Calculated properties

Calculations on the reaction acac* + H2O2* → Hacac* + OOH* on Pt(111) (Hacac: acetylacetone (enol), acac: acetylacetonate) with RPBE//rev-vdW-DF2 (remark: not checked against measurements) yield a ΔE of reaction with adsorbates at infinite separation of 0.10 eV.